DFT results

Calculations on Sc8Ru3Ir2 (Pm-3m) with DFT-PBE yield a volume of 20.1 Å³ per atom.